{"compound": "HfZr3CN3", "space_group": "Pm-3m", "method": "DFT-r2SCAN", "volume [Å³ per atom]": 12.2}
{"compound": "CuAu-I In0.5Al0.5As", "system": "beryllium replacing indium", "method": "the study of a defect (r2SCAN+rVV10, against HSE06's band edges)", "defect's formation energy in mid-gap, under the growth that favours it [eV]": 0.08}
{"compound": "TaBO4", "space_group": "I41/amd", "method": "DFT-r2SCAN", "depth of the self-trapped electron's level [eV]": 0.88, "electron self-trapping energy [eV]": 0.31, "self-trapping energy of an electron on a metal or metalloid [eV]": 0.31}
{"compound": "Sr3LaZnRuO8", "space_group": "Amm2", "method": "DFT-r2SCAN", "density [g/cm³]": 5.97, "energy above competing phases [meV/atom]": -13, "cohesive energy [eV/atom]": 5.42}